DFT results

Calculations on Ru(cyclo[CH2CHCHCHCHCH]) adsorbed on Ru(0001) precovered with 9.8 O per nm² (supercell area of 1.02 nm²) with r2SCAN+rVV10//rev-vdW-DF2 (remark: the same calculation in rev-vdW-DF2 missed its lab check on clean surfaces) yield a formation energy relative to Ru(s), CH4(g) and H2(g) of 6.77 eV.
With DFT (r2SCAN), we obtain for substitutional F at the O site in low-density amorphous InGaZnO4 (ρ = 4.75 g/cm³) (O site whose first shell was Zn (1.95, 2.00, 2.05 Å) and In (2.06 Å), electron chemical potential at the CBM, atomic chemical potentials set by ½F2 and ½O2) (remark: a learned potential made the glass; not checked against measurements; one site in one model) a defect formation energy E^f[X^q] for q = +1 of -1.33 eV.
With optB88-vdW//rev-vdW-DF2, we obtain for CCHCHC on the (211) surface of rhodium (remark: the same calculation in rev-vdW-DF2 missed its lab check) an E_f (vs. CH4(g), H2(g)) of 3.90 eV.
Calculations on CHCC on the (110) surface of molybdenum with RPBE//rev-vdW-DF2 (remark: the same calculation in rev-vdW-DF2 missed its lab check) yield an E_f (vs. CH4(g), H2(g)) of 3.63 eV.
Calculations on CH2 adsorbed on Ir(111) precovered with 3.9 C per nm² (1.03 nm² cell) with RPBE//rev-vdW-DF2 (remark: the same calculation in rev-vdW-DF2 missed its lab check on clean surfaces; an adsorbed state may be short-lived; the search may have missed a lower arrangement of the layer) yield an E_f (vs. CH4(g), H2(g)) of 1.41 eV and a shift in adsorption energy vs. the clean surface (positive if weaker) of 0.29 eV.